Simulation summary

Th4OsRhTe2 (space group P2/m) by r²SCAN+rVV10 → mean imaginary part of the interband dielectric function from 800 to 2500 nm 18
TiCuSi2 (space group P4/nmm) by r2SCAN → mean imaginary part of the interband dielectric function from 800 to 2500 nm 25
Y2Rh5SnSi2 (space group P4/mbm) by r2SCAN → mean imaginary part of the interband dielectric function from 800 to 2500 nm 25
LaZrGe (space group I4/mmm) by r2SCAN → mean imaginary part of the interband dielectric function from 800 to 2500 nm 22